- TiTaV2O6 [No. 146], neutral interstitial lithium (Li_i), 40 atoms/cell: DFT (r2SCAN) maximum host-atom displacement 0.229 Å
- MnCoGe [No. 194], molybdenum on the cobalt site (MoCo), site fraction 1/12: DFT (r2SCAN) (remark: doubtful) density of electronic states g(E) within roughly 0.4 eV on either side of the Fermi level 0.474 states/eV per atom, spin polarization near the Fermi level -11.55 %, cell spin magnetic moment 50.52 Bohr magnetons, largest atomic spin magnetic moment 3.678 Bohr magnetons
- Hf4NbC5 [No. 87]: PET-OMat-S (machine-learned potential) ΔE_f -0.93 eV atom⁻¹
- (110) Heusler MgNi2In surface [No. 225], 6.5 Å thick: DFT (r2SCAN) specific surface energy 1.29 J/m2